Simulation summary

Compound & Space group & System & Theory & Remark & ΔE_sub [eV] \\
\hline
Cr3Si-type trimolybdenum silicide & - & point defect Co_Mo, site fraction 1/24 & DFT (r2SCAN) & - & 1.24 \\
Sr2Mg3Ag2 & C2/m & Au substituting for Mg (next to 4 Ag and 2 Mg), 1 in 12 & r2SCAN+rVV10 & doubtful: it includes the strain energy of another functional's geometry & -0.72 \\